r2SCAN+rVV10 gives trigonal NaAgPtBr$_6$ (#163) a V/N of 27 Å³ per atom.
DFT (r2SCAN) gives Ba2NiPo3O12 (R-3m) a V/N of 16 Å³ per atom.
r2SCAN+rVV10 gives BaSrPdSi (R3m) a V/N of 35 Å³ per atom.
r2SCAN+rVV10 gives tetragonal Cs$_2$RbMg$_2$Br$_7$ (#139) a V/N of 33 Å³ per atom.
DFT (r2SCAN) predicts that Rb4MgF6 (R-3c) has a V/N of 19 Å³ per atom.
DFT (r2SCAN) gives rhombohedral Na$_2$CeTeO$_6$ (#148) a V/N of 13 Å³ per atom.
DFT (r2SCAN) gives rhombohedral Ca$_2$Co$_2$Ni$_{15}$ (#166) a V/N of 12 Å³ per atom.
r2SCAN+rVV10 predicts that CuBe2Cl6 (C2/c) has a V/N of 22 Å³ per atom.